Computed values

r²SCAN gives the (001) B1 CdO surface (9.4 Å slab) an electron affinity of 4.69 eV.

PBE+D3(BJ) gives a 2D sheet of NbOI2 (C2, monoclinic) (3 monolayers) an electron affinity of 4.43 eV.

GGA-PBE gives the (110) α-cristobalite GaPO4 surface (14.5 Å slab) an electron affinity of 3.94 eV.

rSCAN predicts that the (11-20) wurtzite BeSe surface (P6_3mc, hexagonal) (14.6 Å slab) has an electron affinity of 2.73 eV.

r2SCAN+rVV10 predicts that a 2D sheet of BiSbS3 (R3m, rhombohedral) (3 monolayers) (remark: doubtful) has an electron affinity of 5.13 eV.

PBE+D3(BJ) gives a 2D sheet of Ga3SeS2 (C2/m, monoclinic) (1-layer) an electron affinity of 3.83 eV.

GGA-PBE predicts that the (001) NaMgAs surface (P4/nmm, tetragonal) (7.2 Å slab) has an electron affinity of 1.98 eV.

GGA-PBE predicts that the (001) K2MgH2F2 surface (I4/mmm, tetragonal) (13.3 Å slab) has an electron affinity of 0.77 eV.